Calculated properties

With DFT-r2SCAN, we obtain for a neutral S vacancy (next to 2 Ag and 3 Cr) in Ag2Cr3TaS8 (P2/m, No. 10) (28-atom supercell) (remark: not the ground state) a net spin magnetisation per cell of 18 Bohr magnetons and a maximum local spin moment of 2.903 Bohr magnetons.